Simulation summary

H-terminated Si(111) (one H per surface Si atom), etch step (*Si)GeCl3 + H2O(g) → *SiH + GeCl3(OH)(g) (H2O breaking the last Ge-Si back bond), A_cell = 1.15 nm² by r2SCAN+rVV10 -> ΔE_ZPE, adsorbed reactant to TS -0.12 eV, vibrational zero-point correction to the saddle-point energy relative to the infinitely separated reactants -0.07 eV, zero-point contribution to the adsorption energy of the reactant 0.04 eV, ZPE correction to the reaction energy (separated reactants → separated products) -0.02 eV